formula; space group; method; lowest optical phonon at the zone centre (negative if imaginary) [cm⁻¹]
Zr3Ti2Zn; P4/mmm; r²SCAN; 84.01